Simulation summary

Q: What does rev-vdW-DF2//r2SCAN+rVV10 give for an inhibitor layer of 1,3-dimethylimidazol-2-ylidene (bound by IMe → C5H7N2* + ½ H2) on clean (110) facet of W (1.48 nm² cell) (remark: r2SCAN+rVV10 missed its lab check on layers' densities and losses; the full layer is bonded otherwise than a lone molecule)?
A: The saturated surface coverage, with filling stopped when sites run out or the energy gain per further molecule is more than 2.0 eV below that of the first is 3.4 molecules per nm².

Task: estimate the r2SCAN+rVV10 result for a cluster of 3 Rh atoms on the bare monoclinic HfO2(-111) surface (lowest form found, unreacted with the surface) (remark: this method missed its lab check).
Answer: E/atom above the bulk metal 2.26 eV and Eb = (E_slab + n E_atom − E_cluster/slab)/n 3.52 eV

Task: estimate the r2SCAN on r2SCAN+rVV10 geometries result for a Hf atom (in Cl2Hf; bonded to 2 Cl, and to 4 O of the surface) of the adsorbed product of the step HfCl3* → HfCl2* + Cl* (earlier: HfCl4 dissociates at its bond to Cl) on clean α-Al2O3(0001) (coverage 0.73 per nm²) (remark: the product may have lower forms).
Answer: Bader atomic charge q(Hf) in the electronic ground state 2.52 e, final-state partial charge on Hf from Bader analysis, including the charge of the core hole 2.62 e and Bader electron gain ΔN of the adsorbate in response to core ionization (overestimates the transferred charge) 0.62

Task: estimate the harmonic transition-state theory on rev-vdW-DF2 result for decomposition of adsorbed CH2C(O)O to adsorbed CH2 and adsorbed CO2 on the Cu(111) surface (remark: this method missed its lab check on barriers).
Answer: log₁₀ of the forward rate constant kf (s⁻¹) at 200 °C 3.4, log₁₀ of the forward rate constant kf (s⁻¹) at 300 °C 5.3, log₁₀ of the forward rate constant kf (s⁻¹) at 400 °C 6.7 and log10 kb (s⁻¹ per site, unit coverages) at 300 °C 6.4

Task: estimate the r2SCAN result for Gd-substituted wurtzite GaN (16.7% cation-site substitution) (stress-free, one quasi-random Ga40Gd8N48 cell, single domain) (remark: not checked against measurements).
Answer: elastic stiffness coefficient c11 (Voigt notation) 281 GPa, elastic stiffness coefficient c12 (Voigt notation) 127 GPa, elastic stiffness coefficient c13 (Voigt notation) 109 GPa, elastic stiffness coefficient c33 (Voigt notation) 286 GPa and elastic stiffness coefficient c44 (Voigt notation) 74 GPa

Task: estimate the rev-vdW-DF2//r2SCAN+rVV10 result for (1,3-cyclohexadiene)(p-cymene)ruthenium adsorbed on a full inhibitor layer of bis(dimethylamino)dimethylsilane (bound by SiMe2(NMe2)2 + H* → SiC4H12N* + C2H7N; 2.1 per nm²), less one molecule per cell, on amorphous SiO2 film surface with an areal OH density of 4.1/nm² (1.45 nm² cell) (remark: not checked against measurements; one patch of a glass that a learned potential made; the reference layer relaxed to a lower form; the slab has a lower form).
Answer: molecular ΔE_ads (negative for binding) -0.85 eV

Q: What does PBE0-D3(BJ)//ωB97X-D3(BJ) give for gaseous ZrClBr (name: bromochlorozirconium) (remark: not checked against measurements; a ground state's spin is unsure)?
A: The adiabatic EA is 1.31 eV and the first VDE of the corresponding monoanion is 1.37 eV.

Task: estimate the r2SCAN result for a monovacancy in Si (net spin 1 μB at charge +1 and 0 μB at charge 0) (remark: the spin is unsure; may be wrong, to judge by measurements).
Answer: configuration coordinate displacement ΔQ for the +1/0 transition 4.95 amu^½ Å and maximum displacement of any atom between the q = +1 and q = 0 geometries 0.35 Å

Task: estimate the LAK on r2SCAN geometries result for a Zn atom (neighbours O at 1.90, 1.94, 2.10 and 2.17 Å; nearest metal Zn at 2.65 Å; 2.21 Å from the defect) at an O vacancy (charge +1; the missing O was bonded to 1 In, 1 Ga and 2 Zn; nearest metals Ga at 1.9 Å, Zn at 2.2 Å, Zn at 2.3 Å, In at 2.5 Å and Zn at 3.3 Å) in InGaZnO4 in the amorphous state (remark: not checked against measurements; a learned potential made the glass; it may ionize in a larger cell; the isotropic part lacks core polarization; this form is never the stable one in HSE06).
Answer: ⁶⁷Zn isotropic hyperfine parameter A_iso 8.8 MHz, principal ⁶⁷Zn HFCC (smallest in magnitude) 5.6 MHz, principal ⁶⁷Zn hyperfine coupling constant of intermediate magnitude 9.1 MHz and largest-magnitude ⁶⁷Zn A-tensor principal component 11.6 MHz

Task: estimate the r2SCAN result for H interstitial in 3:2:1 (In:Ga:Zn) amorphous In-Ga-Zn oxide (174-atom sample no. 3, Fermi level at the conduction band minimum, against ½H2) (remark: a learned potential made the glass; the activation energy is too high, to judge by measurements).
Answer: combined formation (lowest) and long-range migration energy, E_f + Eb, in the +1 charge state 0.05 eV

Q: What does r2SCAN give for B at the coincidence interface of Rh(111) with N-terminated WC-type TaN(0001) (one solute atom per 1.00 nm², matched at 16:13 surface cells, rotated by 13.9°, TaN strained by 1.5% and 1.5%) (remark: not checked against measurements; an idealized interface, with no sites tried inside the TaN; the host has moments that may be an artifact; the fracture surfaces are metastable)?
A: The free-surface segregation energy (interstitial, bulk Rh reference, solute on the Rh fracture face, negative = binding) is -0.33 eV.

Task: estimate the scalar-relativistic r2SCAN result for an isolated system of one neutral selenium atom and one neutral rhodium atom (lowest electronic state found, relative to the separate atoms) (remark: not checked against measurements).
Answer: pair interaction energy at an interatomic distance of 0.3 Å 9457.3 eV, pair interaction energy at an interatomic distance of 0.35 Å 6316.0 eV, pair interaction energy at an interatomic distance of 0.4 Å 4431.5 eV, pair interaction energy at an interatomic distance of 0.45 Å 3191.8 eV, pair interaction energy at an interatomic distance of 0.5 Å 2270.0 eV and pair interaction energy at an interatomic distance of 0.6 Å 1220.5 eV

Task: estimate the r2SCAN+rVV10 result for polar orthorhombic (Pca21) Hf0.5Zr0.5O2 with La on 12.5% of the cation sites and compensating vacancies on 3.12% of the O sites (stress-free, one quasi-random Hf14Zr14La4O62 cell, single domain, axis 1 the long one and 3 along the polarization as counted from fluorite) (remark: not checked against measurements).
Answer: piezoelectric modulus e31 -1.44 C/m2, piezoelectric modulus e32 -1.67 C/m2, piezoelectric modulus e15 0.09 C/m2 and piezoelectric modulus e24 0.49 C/m2

Task: estimate the r2SCAN result for an O atom (bonded to 2 In, 1 Ga and 1 Zn at 1.89 to 2.43 Å) in amorphous In-Ga-Zn oxide (In:Ga:Zn = 2:1:1) (defect-free, quenched sample 2) (remark: such values missed their lab check; a learned potential made the glass).
Answer: ¹⁷O C_Q -1.94 MHz and asymmetry parameter η of the electric field gradient tensor 0.56

Task: estimate the HSE06 result for zinc- and silicon-codoped wurtzite Al0.67Sc0.33N, with 4.17% and 4.17% of cation sites occupied, respectively (stress-free, one quasi-random Al28Sc16Si2Zn2N48 cell).
Answer: piezoelectrically stiffened longitudinal sound velocity along the c axis 8.65 km s⁻¹

Q: What does optB88-vdW//rev-vdW-DF2 give for the reaction SiCl2* → SiCl* + Cl* on Si-terminated C54-TiSi2(111) (remark: the same calculation in rev-vdW-DF2 missed its lab check; the saddle has no imaginary mode on a rigid slab; the surface itself rearranges)?
A: The activation energy (Ea) relative to the adsorbed reactant state is 0.54 eV and the apparent activation barrier, referenced to the gas-phase reactant is -1.36 eV.

Task: estimate the DD-PBE0 on r2SCAN geometries result for an extra Al atom in fluorosilicate glass (SiOF) with 7% F (Fermi level at mid-gap) (remark: not checked against measurements; the glass is a bond-switching model).
Answer: lowest-energy charge state 1 e

Task: estimate the r2SCAN on r2SCAN+rVV10 geometries result for an N atom (bonded to 2 N, and to 2 Ru of the surface) of intact adsorbed benzotriazole on (2×2)-O/Ru(0001) (0.25 ML, hcp hollow) (coverage 0.99 per nm²).
Answer: Bader atomic charge q(N) in the electronic ground state -0.24 e, final-state partial charge on N from Bader analysis, including the charge of the core hole -0.50 e and Bader electron gain ΔN of the adsorbate in response to core ionization (overestimates the transferred charge) 0.98

Task: estimate the rev-vdW-DF2 result for the reaction NiCl* + H* → Ni* + HCl* on Ni-terminated δ-Ni2Si(100) (axes b < a < c) (remark: the saddle is mainly another motion than the bond's breaking).
Answer: dTS(Ni-Cl), breaking bond 4.49 Å, length of the forming Cl-H bond in the transition state 1.39 Å, imaginary frequency of the transition state (magnitude, rigid slab) 141 cm-1, total net Bader charge of the adsorbed species in the TS geometry -0.18 e and zero-point vibrational energy correction to the forward reaction barrier -0.03 eV

Task: estimate the DD-RSH-CAM result for a Se substitutional in diamond (C).
Answer: shortest Se–C bond length, q = -1 1.82 Å and Se off-site displacement, q = -1 0.28 Å

Task: estimate the rev-vdW-DF2 on r2SCAN+rVV10 geometries result for one Ne atom in AlN in the amorphous state (remark: not checked against measurements; a learned potential made the glass; in some cells counted from a lower form of the glass).
Answer: activation energy for diffusion, from the most stable site to the top of the easiest path through the glass (median of 5 cells) 2.83 eV

Q: What does r2SCAN + T-matrix and Boltzmann transport give for Mo at the Ga position in As1 Ga1 (charge -1, no free-carrier scattering, 1e20 defects/cm³) (remark: this method missed its lab check on dopants that give free carriers; the change in the bonds probably reaches beyond the atoms calculated)?
A: The κ_lat at room temperature with the defects modeled as pure mass disorder is 39.8 W m⁻¹ K⁻¹.

Task: estimate the ωB97M-V/C-PCM//B3LYP-D4 result for the aqueous Si(OSiH3)3-OH + F⁻ reaction (Si–O cleavage, SiO2 cluster model) (3 further explicit waters, etchant at 1 mol/L, associative path) (remark: this method missed its lab check; the change with temperature is unreliable).
Answer: per-bond log10 TST rate (rate in s⁻¹) for 1 M etchant at T = 80 °C -2.8

Q: What does r2SCAN + T-matrix and Boltzmann transport give for Li at the Si position in 3C-SiC (neutral, 3 unpaired electrons) (remark: this method missed its lab check; leaves out scattering by the defect's spin or reorientation; may not be converged in the phonon mesh; the change in the bonds probably reaches beyond the atoms calculated)?
A: The defect concentration at which κ_latt(300 K) is 10% below its defect-free value is 4.8e+18 cm^-3 and the defect concentration at which κ_latt(300 K) is 50% below its defect-free value is 8.1e+19 cm^-3.